Simulation summary

Q: What does r²SCAN give for an O atom (bonded to 1 In, 1 Ga and 1 Zn; 3.03 Å from the defect) at interstitial H (charge -1; as H on metal; nearest metals Ga at 1.6 Å, Zn at 2.0 Å, Ga at 2.7 Å, Ga at 2.8 Å and Zn at 3.0 Å) in a-InGaZnO4 (cooling rate 3 K/ps) (remark: such values missed their lab check; a learned potential made the glass; usually not the lowest form at this charge)?
A: The ¹⁷O QCC (C_Q) is 4.49 MHz and the η_Q is 0.67.

Task: estimate the r²SCAN result for an O atom (bonded to 4 In; to 3 In without the defect; 2.76 Å from the defect) at interstitial H (charge -1; as H on metal; nearest metals In at 1.8 Å, Zn at 2.3 Å, In at 2.8 Å, Zn at 3.0 Å and Zn at 3.1 Å) in amorphous 4:2:3 indium-gallium-zinc oxide (remark: such values missed their lab check; a learned potential made the glass; usually not the lowest form at this charge; the sign means little, as η is near 1).
Answer: ¹⁷O QCC (C_Q) 1.07 MHz and η_Q 0.99